When ordered Sn₀.₅Ge₀.₅ (Pmna) (+2% uniaxial strain along [010], other dimensions held) is calculated with MS-B86bl, the density of states within about 0.2 eV of the Fermi energy is 0.094 states/eV per atom. When NaAgAl₂S₄ (I4̄) (+1% biaxial strain in the (001) plane) is calculated with r²SCAN+D3(BJ), the volume per atom is 21.6 Å³/atom.